DFT results

1. BaC2NiO6 [R-3, No. 148]: r2SCAN+U minimum carbon–oxygen bond distance d_min 1.29 Å, minimum nickel–oxygen bond distance d_min 2.06 Å, minimum barium–oxygen bond distance d_min 2.72 Å
2. Br4CuMg [C2/m, No. 12]: r2SCAN+rVV10 minimum copper–bromine bond distance d_min 2.44 Å, minimum magnesium–bromine bond distance d_min 2.58 Å
3. O4PuRb4 [C2/m, No. 12]: r2SCAN+rVV10 minimum plutonium–oxygen bond distance d_min 1.97 Å, minimum rubidium–oxygen bond distance d_min 2.71 Å
4. ScMg2Rh5P2 [P4/mbm]: DFT-r2SCAN minimum rhodium–phosphorus bond distance d_min 2.30 Å, minimum magnesium–phosphorus bond distance d_min 2.68 Å, minimum scandium–rhodium bond distance d_min 2.74 Å
5. Cu2Se2Sr [Fddd, No. 70]: DFT-r2SCAN minimum copper–selenium bond distance d_min 2.44 Å, minimum strontium–selenium bond distance d_min 3.06 Å
6. Bi2CNTi4 [P-3m1, No. 164]: DFT-r2SCAN minimum titanium–nitrogen bond distance d_min 2.13 Å, minimum titanium–carbon bond distance d_min 2.17 Å, minimum titanium–bismuth bond distance d_min 3.00 Å
7. Ag7FSe3 [Cm, No. 8]: DFT-r2SCAN minimum silver–fluorine bond distance d_min 2.36 Å, minimum silver–selenium bond distance d_min 2.61 Å
8. CrGeS3 [P2_1/m, No. 11]: r2SCAN+rVV10 minimum germanium–sulfur bond distance d_min 2.32 Å, minimum chromium–sulfur bond distance d_min 2.39 Å
9. In12Ga7Sn [R-3]: DFT-r2SCAN minimum indium–gallium bond distance d_min 2.90 Å, minimum gallium–tin bond distance d_min 2.92 Å
10. BaCo2P2 [I4/mmm]: DFT-r2SCAN minimum cobalt–phosphorus bond distance d_min 2.20 Å, minimum barium–phosphorus bond distance d_min 3.35 Å
11. Fe4ZnN [C2/c]: DFT-r2SCAN minimum iron–nitrogen bond distance d_min 1.91 Å, minimum iron–zinc bond distance d_min 2.56 Å
12. Al2O9Rb2V2 [P-1, No. 2]: DFT-r2SCAN minimum vanadium–oxygen bond distance d_min 1.63 Å, minimum aluminum–oxygen bond distance d_min 1.70 Å, minimum rubidium–oxygen bond distance d_min 2.88 Å
13. CeH2CP2O6 [C2/m]: r2SCAN+U minimum hydrogen–carbon bond distance d_min 1.10 Å, minimum phosphorus–oxygen bond distance d_min 1.52 Å, minimum cerium–oxygen bond distance d_min 2.28 Å
14. CS2SeY4 [P2/m, No. 10]: DFT-r2SCAN minimum yttrium–carbon bond distance d_min 2.52 Å, minimum yttrium–sulfur bond distance d_min 2.71 Å, minimum yttrium–selenium bond distance d_min 2.81 Å
15. Li4O6ReZn [C2, No. 5]: DFT-r2SCAN minimum rhenium–oxygen bond distance d_min 1.87 Å, minimum lithium–oxygen bond distance d_min 2.05 Å, minimum zinc–oxygen bond distance d_min 2.07 Å
16. IrRuScSi2 [I-4m2, No. 119]: DFT-r2SCAN minimum iridium–silicon bond distance d_min 2.35 Å, minimum ruthenium–silicon bond distance d_min 2.35 Å, minimum scandium–silicon bond distance d_min 3.10 Å
17. GaPd4Sn2 [P1, No. 1]: DFT-r2SCAN minimum palladium–gallium bond distance d_min 2.46 Å, minimum palladium–tin bond distance d_min 2.65 Å
18. NaSb2Sn2 [R-3m, No. 166]: r2SCAN+rVV10 minimum tin–antimony bond distance d_min 2.88 Å, minimum sodium–antimony bond distance d_min 3.27 Å
19. Br8K3Mn2 [R-3m, No. 166]: r2SCAN+U+rVV10 minimum manganese–bromine bond distance d_min 2.44 Å, minimum potassium–bromine bond distance d_min 3.12 Å
20. C16H12K2O6 [P21/c]: r2SCAN+rVV10 minimum hydrogen–carbon bond distance d_min 1.08 Å, minimum carbon–oxygen bond distance d_min 1.26 Å, nearest-neighbour spacing d(C–C) 1.38 Å, minimum potassium–oxygen bond distance d_min 2.62 Å
21. Ca2PdSn2 [P4/mbm, No. 127]: DFT-r2SCAN minimum palladium–tin bond distance d_min 2.76 Å, minimum calcium–tin bond distance d_min 3.12 Å
22. Fe9HfTa2 [R-3m, No. 166]: DFT-r2SCAN nearest-neighbour spacing d(Fe–Fe) 2.38 Å, minimum tantalum–iron bond distance d_min 2.79 Å, minimum hafnium–iron bond distance d_min 2.81 Å
23. Ag4AuZn2 [Pbam, No. 55]: DFT-r2SCAN nearest-neighbour spacing d(Zn–Zn) 2.58 Å, minimum silver–zinc bond distance d_min 2.65 Å, minimum gold–zinc bond distance d_min 2.65 Å
24. CuAuNb2S4 [P-3m1]: DFT-r2SCAN minimum copper–sulfur bond distance d_min 2.14 Å, minimum gold–sulfur bond distance d_min 2.32 Å, minimum niobium–sulfur bond distance d_min 2.47 Å
25. Fe3Ni4 [I4/mmm, No. 139]: DFT-r2SCAN minimum iron–nickel bond distance d_min 2.40 Å
26. AuCu2Pd6 [Fmmm, No. 69]: DFT-r2SCAN minimum palladium–copper bond distance d_min 2.66 Å, nearest-neighbour spacing d(Pd–Pd) 2.69 Å, minimum palladium–gold bond distance d_min 2.73 Å
27. AgCuSn2Te4 [Fmm2, No. 42]: r2SCAN+rVV10 minimum copper–tellurium bond distance d_min 2.55 Å, minimum silver–tellurium bond distance d_min 2.76 Å, minimum tin–tellurium bond distance d_min 2.87 Å
28. Cl2CuO2Sr2 [I4/mmm, No. 139]: r2SCAN+U minimum copper–oxygen bond distance d_min 1.99 Å, minimum strontium–oxygen bond distance d_min 2.60 Å, minimum copper–chlorine bond distance d_min 2.86 Å
29. Ba2Bi2KO7 [I4mm, No. 107]: DFT-r2SCAN minimum bismuth–oxygen bond distance d_min 2.06 Å, minimum barium–oxygen bond distance d_min 2.49 Å, minimum potassium–oxygen bond distance d_min 2.66 Å
30. AcBaMnO4 [I4mm, No. 107]: r2SCAN+U minimum manganese–oxygen bond distance d_min 1.99 Å, minimum actinium–oxygen bond distance d_min 2.53 Å, minimum barium–oxygen bond distance d_min 2.62 Å
31. ordered Sr0.75Ca0.25Po [Cmmm, No. 65]: r2SCAN+rVV10 minimum calcium–polonium bond distance d_min 3.31 Å, minimum strontium–polonium bond distance d_min 3.37 Å
32. I8K3Na3Sr [R-3m, No. 166]: r2SCAN+rVV10 minimum sodium–iodine bond distance d_min 3.23 Å, minimum strontium–iodine bond distance d_min 3.28 Å, minimum potassium–iodine bond distance d_min 3.47 Å